When a Mo3CrC2N2(11-20) slab in P3m1, trigonal (7.0 Å film) is calculated with LDA, the net spin moment is 0.00 μB/atom.